## zinc-blende InP (F4̄3m), pair made of a P antisite on the In site and a P antisite on the In site (P_In–P_In)
hybrid DFT (HSE06) results
E_bind (E_F at the VBM, positive if bound): -0.97 eV
E_bind (E_F at midgap, positive if bound): 0.38 eV
E_bind (E_F at the CBM, positive if bound): 1.04 eV
E_bind (neutral defects, positive if bound): 0.92 eV

## CaGa (Cmcm), (010) surface, ending in Ca over Ga
DFT (r2SCAN) results
mean of the two principal surface stresses (tension positive): 0.9 N/m

## L21 Co₂FeAl, isolated Hf solute atom
DFT (r2SCAN) results
remark: it replaces Fe
enthalpy of dissolution per solute atom at saturation: 0.72 eV
change in volume on solute incorporation: 9.4 Å³ per solute atom
μ_solute: -0.2 Bohr magnetons

## half-Heusler YPdSb (111) surface (F4̄3m), top layer half a plane of Y, then Pd, from the bulk band edges
hybrid DFT (HSE06) results
electron affinity (EA): 1.7 eV

## HfZr₅N₆ (131) surface (C2/m), top layer HfZr₅N₆, then HfZr₅N₆
DFT (r2SCAN) results
surface formation energy: 1.6 J/m²

## ordered Hf₀.₅Zr₀.₅O₂ (Pc), pair made of a Sr-for-Hf substitution and a Ta-for-Hf substitution (Sr_Hf–Ta_Hf), chemically ordered alloy
hybrid DFT (HSE06) results
remark: the host may rearrange around Sr_Hf–Ta_Hf(+2); shallow levels aren't counted
most positive stable charge state: 2 e

## Ca₅Sn₂As₆ (010) surface (Pbam), top layer Ca, then As
r2SCAN+rVV10 results
mean of the two principal surface stresses (tension positive): 0.5 N/m

## olivine-type Ca₂SiSe₄, Se self-interstitial (Seᵢ)
r2SCAN+rVV10 with HSE06 band edges results
(+2/+1) double donor level above the valence band: 0.34 eV
(+2/+1) double donor level below the conduction band: 3.12 eV
(+1/0) donor level above the valence band: 0.64 eV
(+1/0) donor level below the conduction band: 2.82 eV
(0/-2) transition level above the valence band: 2.25 eV
(0/-2) transition level below the conduction band: 1.21 eV

## Ca₂BiO₄ (111) surface (Fd3̄m), top layer half a plane of Ca, then Bi, from the bulk band edges
DFT (r2SCAN) results
ionization potential: 3.5 eV

## Al2(HPO3)3 (P63/m), (10-11) surface, ending in H over O and AlPO, from the bulk band edges
DFT (r2SCAN) results
electron affinity (EA): 0.7 eV

## Sr₂Ru₂Ge₂N (201̄) surface (C2/m), top layer Ge, then Ru
DFT (r2SCAN) results
surface formation energy: 1.1 J/m²

## K3NaTh2O6 (C2/c), O vacancy, site 8f at 0.15 0.27 0.65, in the growth that favours it most
r2SCAN with HSE06 band edges results
remark: further charges may be stable
formation energy at the VBM for charge state +2: -4.02 eV
formation energy at the VBM for charge state +1: -1.61 eV
formation energy at the VBM for charge state 0: 2.46 eV